* marcasite-type iron diphosphide in Pnnm, orthorhombic: PET-OMat-S (machine-learned potential) volume 12.7 Å³/atom
* GaSBr in Pmmn, orthorhombic: PBE+D3(BJ) (remark: doubtful) electron effective mass 0.66 m_e